{"compound": "BaVS3", "space_group": "C2221", "method": "PBEsol+DMFT", "largest long-lived d-shell local moment in the paramagnetic state [μ_B]": 0.780, "instantaneous d-shell moment (maximum over sites) [μ_B]": 1.839, "mass enhancement factor": 1.723}
{"compound": "Mn2GeBr6", "space_group": "C2/m", "system": "2D form, 1 layer", "method": "PBEsol+DMFT", "largest long-lived d-shell local moment in the paramagnetic state [μ_B]": 4.870, "instantaneous d-shell moment (maximum over sites) [μ_B]": 4.883}